Calculated properties

When P segregated at the Σ9 (114)[11̄0] symmetric tilt grain boundary in fcc Ir (interstitial site of lowest energy, 1 impurity atom per 1.25 nm²) is calculated with r2SCAN (remark: this method missed its lab check), the ΔE_seg (bulk Ir substitutional reference, negative = exothermic segregation) is -1.95 eV.